tetragonal HgCdTe2(100) [zincblende (110)] deposited on cubic InP(110) / r²SCAN+rVV10 / work of separation 0.568 J/m² / shortest distance across 2.48 Å / interface dipole 0.0607 eV